Simulation summary

compound  case  functional  remark  core-level Co 2p3/2 binding-energy shift (relative to the substrate's own line) [eV]  initial-state part of the Co 2p3/2 shift (relative to the substrate's own line) [eV]  final-state (screening) part of the Co 2p3/2 shift (relative to the substrate's own line) [eV]
clean Co(0001) surface  surface Co atom (bonded to 9 Co, and to O of the adsorbate; 0.1 Å above the adsorbate-free surface's top heavy atom; one of 4 alike) beside the adsorbed product of the step O2 → O* + O* (O2 dissociates at its O-O bond), adsorbate coverage of 1.19 per nm²  r2SCAN ΔSCF on r2SCAN+rVV10 geometries  the product may have lower forms; about the mean of a spin-split line  0.06  0.05  0.01